At the rVV10 level, monoclinic LuBrI2 [#11] shows a V/N of 36.3 Å³/atom.
At the r²SCAN level, monoclinic BaSrAuO2I [#12] shows a crystallographic density Dx of 5.998 g/cm^3, a mean nearest-neighbour distance of 2.421 Å, a cell length a of 20.68 Å, a lattice parameter b of 4.241 Å, a length of lattice vector c of 7.390 Å and a cell angle beta (conventional cell) of 96.96 deg.